Simulation summary

When a freestanding 1.11 nm (001) film of NiSi (nickel monosilicide) (Pnma, orthorhombic) (atomic layers: 16, termination: Si on Ni (both surfaces), as-cut outer layer spacing: 0.59 Å, adsorbate: H (ordered, top surface), coverage: 5.9 atoms/nm²) is calculated with r²SCAN, the height of H above the film's highest atom is 1.43 Å and the shortest distance from adsorbed H to Si is 1.50 Å.